Simulation summary

According to r2SCAN+rVV10, the etch step (*N)2(*NH)SiCl + HCl(g) → (*N)(*NH)SiCl2 + *NH (HCl breaking the Si-N back bond (to *N)) on β-Si$_{3}$N$_{4}$(0001) slab capped with 6.0 NH$_{2}$/nm² and 6.0 NH/nm² (in-plane cell area of 1.50 nm²) has a ZPE correction to the reaction energy (separated reactants → product) of 0.13 eV.
According to r2SCAN+rVV10, the etch step (*Ge)2(*GeBr)GeBr + Br(g) → Ge-Br-Ge, with the radical bridging the two atoms whose bond has parted (Br• breaking the Ge-Ge dimer bond) on Ge(100)-(2×1), with one Br on each dimer atom (1.28 nm² cell) (remark: without the halogen atom's spin-orbit coupling) has a zero-point energy correction to the reaction energy, from separated reactants to product of 0.02 eV.